Task: estimate the DFT (PBEsol) result for cuprite Cu2O (+2.4% biaxial strain in the (001) plane).
Answer: lowest optical phonon at the zone centre (negative if imaginary) 60.43 cm⁻¹

Task: estimate the MACE-MPA-0 (machine-learned potential) result for Li4Co4PAs3 [Amm2].
Answer: lowest optical phonon at the zone centre (negative if imaginary) 84.35 cm⁻¹

Task: estimate the MACE-MPA-0 (machine-learned potential) result for cadmium tin oxide (CdSnO3) [C2/m].
Answer: lowest optical phonon at the zone centre (negative if imaginary) 64.53 cm⁻¹

Q: What does MACE-MPA-0 (machine-learned potential) give for cubic BaTiO3 [Pm-3m] (-3% biaxial strain in the (001) plane)?
A: The lowest optical phonon at the zone centre (negative if imaginary) is -266.8 cm⁻¹.

Task: estimate the AIREBO (force field) result for cubic diamond (C) (+3% biaxial strain in the (110) plane).
Answer: lowest optical phonon at the zone centre (negative if imaginary) 1433 cm⁻¹

Task: estimate the DFT-LDA result for silver cadmium antimonide (AgCdSb) [F-43m].
Answer: lowest optical phonon at the zone centre (negative if imaginary) 96.33 cm⁻¹

Task: estimate the PET-OMat-S (machine-learned potential) result for ordered CdSe0.25S0.25Te0.5 [P4/mmm].
Answer: lowest optical phonon at the zone centre (negative if imaginary) -70.72 cm⁻¹

Task: estimate the DFT-LDA result for Al3NAsSb [P3m1].
Answer: lowest optical phonon at the zone centre (negative if imaginary) 47.82 cm⁻¹